First-principles data

formula, space group, case, functional, remark, isotropic hyperfine coupling constant a_iso for ¹¹⁵In [MHz], b(¹¹⁵In) (A∥ = a + 2b) [MHz]
bixbyite In₂O₃, Ia3̄, "rhodium substitutional on indium (Rh_In), charge +1, spin 1/2, on the In site with 6 O at a mean 2.18 Å, about Ci symmetry, nucleus: In with 6 O at 2.13 to 2.27 Å, 3.34 Å from the atom with the most spin, mean of 2 alike", HSE06, the isotropic part lacks core polarization, -13.9, 0.43